First-principles data

an As vacancy near the interface of HfO2 on In-terminated InAs(001), 5.0 Å into the InAs from interface 1, the upper cation-terminated (001) face of InAs against HfO2, at a site bonded to 4 In by HSE06 (remark: one site in one model; one charge is only metastable; this method missed its lab check; includes rebonding) -> vertical CTL from q = -1 to q = -2 with respect to the InAs VBM 1.26 eV, reorganization energy in the final charge state, q = -1 → -2 0.16 eV, vertical CTL from q = -2 to q = -1 with respect to the InAs VBM 0.94 eV, reorganization energy in the final charge state, q = -2 → -1 0.17 eV, mass-weighted atomic displacement on charge capture or emission, ΔQ (-1/-2) 5.9 amu^½ Å